Simulation summary

Q: What does rev-vdW-DF2 give for a freestanding sheet of rhombohedral Bi3Se4 in R-3m, no. 166 (2 layers thick)?
A: The electron work function is 4.84 eV.

Q: What does hybrid DFT (HSE06) give for Cu at the Ca position in cubic inverse perovskite Ca3GeO (1 in every 21 substituted) (remark: doubtful: it includes the strain energy of another functional's geometry)?
A: The substitution energy E_sub is 2.86 eV.

Task: estimate the GFN1-xTB (tight binding) result for trigonal Pt3TeS3Se2 in P3m1, no. 156.
Answer: density of states within about 0.4 eV of the Fermi energy 0.241 states/eV per atom

Q: What does DFT (r2SCAN) give for a neutral Pb vacancy (site 2 of 4) in triclinic Pb7STe6 in P-1, no. 2 (cell size N_atoms = 28)?
A: The mean outward relaxation of the nearest neighbours around the defect is -0.023 Å and the maximum atomic displacement in the host lattice is 0.208 Å.

Q: What does DFT (PBEsol) give for Cd substituting for Al in Fe2AlB2 in P4/mbm (1 in 6)?
A: The substitution energy E_sub is 2.83 eV.

Task: estimate the optB88-vdW result for a film with its surfaces parallel to the (010) planes of MoPt2Si2Ge (film thickness ~9 Å, plane indexed on the ordered lattice).
Answer: density of states within about 0.2 eV of the Fermi energy 0.526 states/eV per atom

Q: What does r2SCAN+D3(BJ) give for a freestanding sheet of rhombohedral NiI3 in R-3, no. 148 (1-layer slab) (remark: doubtful: the cells may differ in a second way, such as a distortion that only some of them made, so their differences needn't come from the stated change)?
A: The density of states within about 0.2 eV of the Fermi energy is 0.784 states/eV per atom.

Task: estimate the PET-MAD-S 1.6 (machine-learned potential) result for rhombohedral RbWCl6 in R-3m, no. 166.
Answer: bulk modulus B 14 GPa